Computed values

crystal  symmetry  case  functional  remark  result
a-GaZnO (Ga:Zn = 5:1)  -  O atom (bonded to 3 Ga; 3.89 Å from the defect) at interstitial H (charge -1; as a hydroxyl; nearest metals Zn at 2.5 Å, Ga at 2.5 Å, Ga at 2.5 Å, Ga at 2.6 Å and Ga at 2.8 Å)  r2SCAN meta-GGA  not checked against measurements; a learned potential made the glass; metals trap two of the electrons; includes a lasting rearrangement of the glass; without the cell's charged background, about 0.2 eV higher per unit of positive charge; with the core hole its sign may differ  initial-state O 1s binding energy relative to the average for oxygen in the defect-free film 0.22 eV; initial-state oxygen 1s core-electron binding energy minus that of the same atom without the defect 0.11 eV
monoclinic hafnium dioxide  -  tungsten-for-hafnium substitution next to an oxygen vacancy (WHf–VO), charge 0, spin 1, on the O site with 4 Hf at a mean 2.20 Å, about C1 symmetry, nucleus: W with 6 O at 2.06 to 2.19 Å, part of the defect and with the most spin  PBEsol on HSE06 geometries  -  ∫(ρ↑ − ρ↓) dV over the atom's Voronoi cell 1.425 electrons
free-standing HfO2 slab (parent phase: monoclinic P21/c, orientation: (001), cation layers: 6)  -  2×1 supercell, non-passivated, 2 Sc_Hf and 1 V_O in each 53 Å² cell, dopants placed in the interior (middle) layers  r2SCAN+rVV10  not checked against measurements  average effective coordination number of Sc 5.6; average Sc bond length 2.098 Å; average Bader charge on the scandium atoms 2.08 e; min. Sc–Sc pair distance 3.89 Å; minimum distance r_min from Sc to the O vacancy site 2.23 Å; mean Δ(bond vector) far from dopants 0.04 Å
a-InGaO (In:Ga = 3:1)  -  In atom (with a share of the trapped electrons; neighbours O at 2.13, 2.20, 2.21, 2.25 and 2.33 Å; nearest metal In at 3.02 Å; 2.36 Å from the defect) at an O vacancy holding one H (charge -1; as H on metal; the missing O was bonded to 4 In; nearest metals In at 1.7 Å, In at 2.3 Å, In at 2.4 Å, In at 2.7 Å and In at 3.2 Å)  r2SCAN meta-GGA  not checked against measurements; a learned potential made the glass; it may ionize in a larger cell; metals trap two of the electrons, and in HSE06 such forms are almost never as stable as charge +1; without the cell's charged background, about 0.2 eV higher per unit of positive charge; with the core hole its sign may differ  initial-state In 1s binding energy relative to the average for indium in the defect-free film 0.23 eV; initial-state indium 1s core-electron binding energy minus that of the same atom without the defect 0.05 eV
the reaction Al(N(CH3)2)2* + CuCl* → Al(N(CH3)2)2Cl* + Cu* on Al/Cu-terminated η2-CuAl(001) (axes b < c < a)  -  -  rev-vdW-DF2  -  copper-chlorine distance in the activated complex (bond being broken) 2.56 Å; length of the forming Al-Cl bond in the transition state 2.61 Å; magnitude of the imaginary vibrational wavenumber at the saddle point, slab kept rigid 121 cm-1; net adsorbate charge at the transition state from Bader analysis -0.98 e; zero-point energy correction to the forward activation energy -0.02 eV
a-InGaO (In:Ga = 1:1)  -  O atom (bonded to 1 In and 3 Ga; 3.97 Å from the defect) at an O vacancy holding two H (charge +2; as one H on metal and a hydroxyl; the missing O was bonded to 2 In and 1 Ga; nearest metals Ga at 1.8 Å, In at 2.3 Å, In at 2.9 Å, In at 3.7 Å and Ga at 3.7 Å)  HSE06 on r2SCAN geometries  such values missed their lab check; a learned potential made the glass  ¹⁷O C_Q 2.02 MHz
the reactant complex of the gas-phase abstraction BBr3 + GeH3 → BBr2 + GeH3Br  -  doublet  PW6B95-D3(BJ)//ωB97X-D3(BJ)  not checked against measurements  H − H(separated reactants) at 298 K -44.1 kJ mol⁻¹
aqueous H2O2/H3O⁺ oxidation of the In-As bond in the InAs model cluster In(OH)2(H2O)-AsH2  -  3 further explicit waters, etchant at 1 mol/L, its parts already together, a second alternative to the lowest path found, multistep oxidation  r2SCAN-D4/SMD//B3LYP-D4  this method missed its lab check; the metal has fewer neighbors than in many solids, so may react far more easily than its film; the metal may hold too few waters; ωB97M-V's barriers on metals are below measured ones  activation free energy at 25 °C (largest rise from the reactants or any earlier minimum) 69.7 kJ mol⁻¹
clean Pt(111)  -  C atom (in C5O5W; bonded to O and W, and to Pt of the surface; one of 3 alike) of the adsorbed product of the step W(CO)6 → W(CO)5* + CO*, adsorbed at an areal density of 0.94/nm²  r2SCAN on r2SCAN+rVV10 geometries  the program warned about the relaxation's electronic state; the product may have lower forms  ground-state QTAIM charge of C 0.80 e; Bader charge of C with the core hole (hole charge included) 0.16 e; adsorbate's uptake of Bader electrons in response to core ionisation (overstates the charge transfer) 0.99; initial-state C 1s CLS range over like atoms (max − min) 0.20 eV
reaction CH2C(O)CCHC* + O* → CHC(O)CCHC* + OH* on the Ir(100) surface  -  -  rev-vdW-DF2  not checked against measurements  Δ_rE for separately adsorbed species -0.41 eV
reaction Rh(MeCp)* → Rh* + (MeCp)* on Rh(100)  -  -  harmonic transition-state theory on r2SCAN+rVV10//rev-vdW-DF2  the same calculation in rev-vdW-DF2 missed its lab check on barriers  common logarithm of the rate constant of the back reaction in s⁻¹ per site, at 300 °C and unit coverages 9.7
hydroxylated α-Al2O3(0001) surface with 15.3 bridging OH groups per nm²  -  band of the bend of OH bonded to two Al and Mo (one mode per cell) at the reacting site before the step O-H* + (O)2MoF4* → (O)3MoF3* + HF (earlier: MoF6 binds at O-H and loses F as HF, then the grafted group loses F as HF to another O-H), 1.4 nm² per periodic cell  DFT (PBEsol)  such values missed their lab check in r2SCAN+rVV10; less sure, as it couples to atoms that were held  ω_harm 666 cm-1
reaction SiH3N(CH3)2* → SiH2N(CH3)2* + H* on Ru/Si-terminated CsCl-type RuSi(110) with 6.2 CO per nm² preadsorbed  -  slab cell with a surface area of 0.97 nm²  optB88-vdW//rev-vdW-DF2  the same calculation in rev-vdW-DF2 missed its lab check on clean surfaces' barriers; the surface itself rearranges  apparent activation energy relative to the gas-phase reactant -0.77 eV; change in apparent activation energy relative to the clean surface, both measured from the gas phase 1.06 eV
ordered In0.5Al0.5P  P-4m2  bismuth-for-indium substitution (BiIn)  r2SCAN with HSE06 band edges  such peaks were too low in GaN  emission maximum assuming radiative electron capture by a center of charge +1 1.15 eV
reaction Ni(tmeda)Cl2* + AlH(CH3)2* → Ni(tmeda)Cl* + AlH(CH3)2Cl* on Al-terminated Ni2Al3(10-11)  -  tmeda: tetramethylethylenediamine  optB88-vdW//rev-vdW-DF2  this method puts whole depositions too far uphill  Δ_rE for separately adsorbed species -0.45 eV
vacant As site close to the coherent, pseudomorphic Al0.25Ga0.75As/GaAs(001) interface  -  6.4 Å deep in GaAs, measured from interface 1, 4-fold coordinated by Ga  HSE06 hybrid DFT  one site in one model  integrated spin density in charge state 0 1 μB; R_min(Ga-Ga) across the vacancy (charge 0) 2.89 Å; maximum Hirshfeld spin moment on a single atom (Ga), charge state 0 0.31 μB
polar Pca2₁ HfO2 containing Lu on 6.25% of cation sites together with compensating O-site vacancies on 1.56% of O sites  -  -2% biaxially strained (001) film, disorder represented by a single Hf30Lu2O63 SQS, concerted polarization flip along the tetragonal pathway  DFT (PBEsol)  not checked against measurements  ferroelectric switching barrier 59.5 meV per formula unit; E_reversed − E_initial (dopants fixed in place) 12.4 meV per formula unit; ½ΔP on switching, c-axis component 55.5 μC cm⁻²
the aqueous cleavage of the Si-O bond of SiF3-OZr(OH)3 (a cluster model of a silicate of Zr) by water  -  3 further explicit waters, in pure water, associative path  PBE0-D3(BJ)/SMD//B3LYP-D4  this method missed its lab check; the metal has fewer neighbors than in many solids, so may react far more easily than its film; the metal may hold too few waters; forms with a further bridge, which can be much lower, were left out  activation free energy at 25 °C (largest rise from the reactants or any earlier minimum) 48.5 kJ mol⁻¹; per-bond log10 TST rate (rate in s⁻¹) in water alone at T = 25 °C 4.3
amorphous oxide with a metal composition of In:Ga:Zn = 1:3:6  -  O atom (bonded to 1 Ga and 2 Zn; to 1 In, 1 Ga and 1 Zn without the defect; 2.59 Å from the defect) at an O vacancy (charge +2; the missing O was bonded to 1 In and 3 Zn; nearest metals Zn at 2.0 Å, Zn at 2.0 Å, In at 2.4 Å, Zn at 2.5 Å and Zn at 2.9 Å)  r2SCAN meta-GGA  not checked against measurements; a learned potential made the glass; without the cell's charged background, about 0.2 eV higher per unit of positive charge; with the core hole its sign may differ  initial-state O 1s binding energy relative to the average for oxygen in the defect-free film -0.09 eV; initial-state oxygen 1s core-electron binding energy minus that of the same atom without the defect 0.27 eV
Zn2SnO4 (P4122) doped with Hf on 3.12% of the Zn sites (7.7×10²⁰ cm⁻³)  -  r2SCAN cell dimensions of the dopant-free crystal, periodic neutral dopants on 6-coordinate sites with O ligands, spin-orbit effects excluded  LAK on r2SCAN geometries  not checked against measurements  v_doped/v_undoped (band velocity at the Fermi surface, supercell folding corrected) 0.98; spectral weight of the unfolded band at the Fermi surface 99 %; fraction of the band's weight on hafnium at the Fermi surface 0.6 %; fraction of the band on the replaced host atom prior to doping, at the Fermi surface 0.6 %
α-PbO2-type TiO2 with 4 V for Ti and 1 Ti vacancy in 12 formula units  -  lowest-energy configuration found, zero stress  DFT (PBEsol)  the same calculation in r2SCAN+rVV10 missed its lab check; these methods wrongly put other TiO2 phases below rutile; the α-PbO2-type cell's phonons weren't tested  relative phase energy E − E(rutile) -10.2 meV per formula unit
[Ba(NH3)(H2O)8]²⁺ in aqueous solution  -  capped square antiprismatic, singlet  ωB97M-V/SMD//B3LYP-D4 with 12 explicit outer waters  -  sum of IAO charges on the outer-shell water molecules 0.39 e
O-precovered Ru(0001) (0.25 ML, hcp sites, 2×2)  -  surface Ru atom (bonded to O and 9 Ru, and to Cl of the adsorbate; 1.1 Å below the adsorbate-free surface's top heavy atom; one of 2 alike) beside intact adsorbed WOCl4, adsorbed at an areal density of 0.99/nm²  PBEsol ΔSCF on r2SCAN+rVV10 geometries  its lab check passed, but had no case like this; at best metastable, as a reacted form is lower  Ru 3d5/2 core-level binding energy relative to E_F (calibrated against one experimental peak) 280.14 eV; XPS chemical shift of Ru 3d5/2 from the substrate component 0.14 eV
ZrO2(-111) (monoclinic phase, bare surface)  -  ligand transfer O* + SiF4 → O-SiF3* + F*, which hands F to a top Zr atom (originally bonded to 6 O), 1.33 nm² slab cell  ωB97M-V//r2SCAN+rVV10  not checked against measurements; a higher saddle may lie on the way; the saddle covers only a later part of the step; the saddle covers only part of the step  reverse activation energy 0.24 eV